Formula & Symmetry & Case & Theory & Remark & Lowest phonon scattering resonance frequency (sharp or broad) from phase-shift analysis [THz] \\
\hline
wurtzite AlN & P63mc & Y on Al's site, neutral & r²SCAN + T-matrix & not checked against measurements & 3.8 \\